DFT results

With PBE, we obtain for a (110)-oriented tetragonal VTaC2 surface (P4/mmm) (8.7 Å film) a surface energy σ of 1.31 J/m2.